loss of one H atom from adsorbed HCHO to the Ir(111) surface, leaving HCO* and H*, at a chlorine precoverage of 7.8 atoms per nm², 1.03 nm² cell by RPBE//rev-vdW-DF2 (remark: the layer rearranges into a higher form than its reference, and a lower one may exist; the search may have missed a lower arrangement of the layer) -> reverse activation barrier from the separately adsorbed products 0.74 eV
surface reaction CH3CH2OH* → CH3CH2O* + H* on the (0001) face of ruthenium at an initial methylcyclopentadienyl (MeCp) coverage of 1.9 nm⁻², 1.59 nm² cell by RPBE//rev-vdW-DF2 -> reverse activation barrier from the separately adsorbed products 1.18 eV